crystal, symmetry, method, volume [A^3/atom]
Na3LiH4, Pm-3m, PBEsol+D3(BJ), 11.6
PdPtSTe, "R3m, no. 160", rev-vdW-DF2, 20.0